Computed values

| compound | symmetry | case | method | position of the strongest infrared absorption line in the range 50 to 70 cm⁻¹ [cm-1] | I_IR of the most intense line in the range 50–70 cm⁻¹ [km/mol per formula unit] | ΣI_IR/V (50–70 cm⁻¹) [km/mol per Å³] | fraction of the full-spectrum IR intensity in the strongest line between 50 and 70 cm⁻¹ [%] | highest Γ-point phonon frequency without LO–TO splitting [cm-1] |
|---|---|---|---|---|---|---|---|---|
| dipotassium tetratungstate (K2W4O13) | P6 | window: 50 70 | LDA | 65 | 281 | 2.11 | 1 | 993 |